{"formula": "orthorhombic GaZr4C2", "sg": "Cmcm", "case": "dilute N dopant", "xc": "PBEsol", "E_sol(N_C) [eV]": -3.83, "enthalpy of solution of N substituting for C at the solubility limit [eV]": 0.03, "volume change per N atom substituting for C [Å³]": -2.4}
{"formula": "trigonal TiHf2C3", "sg": "P-3m1", "case": "dilute N dopant", "xc": "r2SCAN", "E_sol(N_C) [eV]": -3.33, "enthalpy of solution of N substituting for C at the solubility limit [eV]": -0.18, "volume change per N atom substituting for C [Å³]": -1.5}
{"formula": "monoclinic NbZr5C5", "sg": "C2/m", "case": "dilute N dopant", "xc": "r2SCAN", "E_sol(N_C) [eV]": -3.27, "enthalpy of solution of N substituting for C at the solubility limit [eV]": 0.35, "volume change per N atom substituting for C [Å³]": -1.7}
{"formula": "hexagonal AlNb4C3", "sg": "P63/mmc", "case": "dilute N dopant", "xc": "r2SCAN", "E_sol(N_C) [eV]": -1.98, "enthalpy of solution of N substituting for C at the solubility limit [eV]": 0.79, "volume change per N atom substituting for C [Å³]": -0.1}